Calculated properties

Crystal, Symmetry, System, Theory, Remark, Result
LaPtAuGa2, P4/nmm, "(110) surface, 8.7 Å film", PBEsol, -, surface energy 1.2 J/m2
NiCoCaGe2, #119, "neutral vacant Ge site, 25-atom cell", r2SCAN, -, mean outward shift of the defect site's first shell of neighbours -0.132 Å; largest shift of a host atom 0.364 Å
MgSrCs2Br6, #225, -, PBEsol, -, formation energy -2.0 eV/atom
Co4TaYB4, #123, "neutral vacant Co site, 40-atom cell", HSE06, -, density of states within about 0.4 eV of the Fermi level 0.332 states/eV per atom
double perovskite CaHe2ZrF6, -, -, PBEsol, -, computed band gap 7.0 eV
Au2Ag12In5, C2/m, "(110) surface, 13.3 Å film", optPBE-vdW, doubtful, density of states within about 0.2 eV of the Fermi level 0.329 states/eV per atom
ordered Mg0.5Zn0.5Se, #8, "neutral vacant Mg site (site 2 of 4), 32-atom cell", BEEF-vdW, -, net spin moment of the cell 1.991 μB; largest spin moment on one atom 0.310 μB
TiV3N, P4/mmm, -, RPA@r2SCAN, doubtful: it includes the strain energy of another functional's geometry, energy of mixing from Ti4N and V4N in the Pm-3m structure -8.643 meV/atom
TiCoPtCu, Pmmm, -, HISS, -, density of states within about 0.4 eV of the Fermi level 0.210 states/eV per atom
Ba4Mg4As3PO2, Amm2, -, PBEsol, -, energy of mixing from Ba2Mg2As2O and Ba2Mg2P2O in the I4/mmm structure 1.935 meV/atom
ZnBeMgTe3 (11-20), #156, 8.5 Å film, MACE-MPA-0 (machine-learned potential), -, surface energy 0.2 J/m2
ordered ScSe0.25S0.75, #65, "S-site Br (site 1 of 2), 1 in 12", HSE12s, -, density of states within about 0.4 eV of the Fermi level 0.406 states/eV per atom